According to HISS, 1T-PtSe₂ has a mean density of states in a window of roughly ±0.4 eV centred on E_F of 0.176 states/eV per atom. According to DFT-r2SCAN, Zr3NbTa2Au4 [Amm2] has a crystallographic density D_x of 13.27 g/cm^3, an average nearest-neighbour interatomic distance of 2.868 Å, a unit-cell parameter a of 4.905 Å, a cell length b of 4.905 Å, a c of 15.77 Å and an average distance from Nb to its 14 nearest neighbors of 3.099 Å. According to DFT-r2SCAN, the (11-20) surface of CrTi2ZrN4 [R3m] (4.6 Å film) (remark: doubtful) has a work function of 3.4 eV. According to DFT-PBEsol, Sc₄Pd₂AuAg [R3̄m] has a mean density of states in a window of roughly ±0.4 eV centred on E_F of 0.825 states/eV per atom.